First-principles data

Calculations on the recoil ejection of TiO from the surface of initially bare TiN(100), then modified (N replaced by 2 O: 11.2 per nm²) (kick along the outward normal to the group TiO as a whole with ligands that it shared with its neighbours, which has 4 Ti-O and 2 O-Ti bonds to the surface and whose Ti lies 0.44 Å below the highest atom, 0.71 nm² cell at 0 K) with r²SCAN yield a mean Bader charge of the Ti bonded to it (before the kick) of 2.12 e.